Simulation summary

compound & theory & remark & result \\
\hline
film of cubic Li2Te(110) on cubic BAs(110) & r²SCAN+rVV10 & - & work of separation 0.775 J/m²; shortest distance across 2.42 Å; interface dipole -1.53 eV \\
film of hexagonal NbN(10-11) on cubic ZnS(110) & r²SCAN+rVV10 & this method failed a lab check: work of separation & work of separation 2.24 J/m² \\
film of kagome CoSn(20-21) on tetragonal Zr5Te4(110) & r²SCAN+rVV10 & - & work of separation 1.24 J/m²; shortest distance across 2.43 Å; contact potential 1.12 eV \\
P63mc InN(10-10) on P-3m1 La2O3(0001) & r²SCAN+rVV10 & - & work of separation 1.44 J/m²; shortest distance across 2.14 Å; interface dipole 0.917 eV \\
film of rhombohedral RbNdO2(0001) on cubic SrSe(100) & r²SCAN+rVV10 & - & work of separation 0.154 J/m²; shortest distance across 3.89 Å; interface dipole -0.166 eV \\
film of orthorhombic Co2Si(001) on orthorhombic Cu3Sn(100) & r²SCAN+rVV10 & - & work of separation 2.98 J/m²; shortest distance across 2.38 Å; contact potential 0.0146 eV \\
P63mc BeO(10-10) on P42/mnm MgF2(110), fit 2 & r²SCAN+rVV10 & - & work of separation 0.621 J/m²; shortest distance across 1.62 Å; interface dipole -0.567 eV \\
film of tetragonal W2B(001) on orthorhombic Sr2Sn(001) & r²SCAN+rVV10 & this method failed a lab check: work of separation & work of separation 1.92 J/m² \\
Pnma LaInO3(001) on F-43m TiPtGe(110) & r²SCAN+rVV10 & - & work of separation 2.79 J/m²; shortest distance across 1.88 Å; interface dipole -1.58 eV \\
Fm-3m NdTe(100) on Cmcm FeAl6(001) & r²SCAN+rVV10 & - & work of separation 1.24 J/m²; shortest distance across 2.84 Å; contact potential -1.41 eV \\
film of rhombohedral NaInSe2(10-14) on cubic Ge(100) & r²SCAN+rVV10 & - & work of separation 0.776 J/m²; shortest distance across 2.59 Å; interface dipole -0.880 eV \\
Fm-3m HoAs(100) on Fm-3m TiN(100), fit 2 & r²SCAN+rVV10 & - & work of separation 1.11 J/m²; shortest distance across 2.60 Å; contact potential 1.31 eV \\
film of cubic LaRu2(100) on α-W(111), lattice match 3 & r²SCAN+rVV10 & - & work of separation 4.91 J/m²; shortest distance across 2.45 Å; contact potential -0.569 eV \\
P-3m1 La2O2Se(0001) on R-3m RbTmO2(0001) & r²SCAN+rVV10 & - & work of separation 0.184 J/m²; shortest distance across 3.43 Å; interface dipole 0.517 eV \\
Fd-3m HfW2(110) on P63mc AlN(11-20) & r²SCAN+rVV10 & this method failed a lab check: work of separation & work of separation 2.92 J/m² \\
film of hexagonal TiB2(0001) on cubic GaP(110) & r²SCAN+rVV10 & this method failed a lab check: work of separation & work of separation 3.57 J/m² \\